| formula | space group | functional | alloy formation enthalpy from the I-42d parent compounds CuAlS2 and CuGaS2 [meV per atom] |
|---|---|---|---|
| Cu2AlGaS4 | I-4 | DFT (LDA) | 0.891 |